First-principles data

Task: estimate the r²SCAN fit to orders result for Li2MnTeSe [I2_12_12_1, No. 24] (transition: Néel).
Answer: mean-field Néel temperature by the fit to orders 321 K, Curie-Weiss temperature by the fit to orders -343 K, magnon bandwidth by the fit to orders 34 meV and magnon speed by the fit to orders 14.8 km/s

Task: estimate the r²SCAN+U fit to orders, mean field result for AlCrO3 [R32, No. 155] (transition: Néel).
Answer: mean-field Néel temperature by the fit to orders 168 K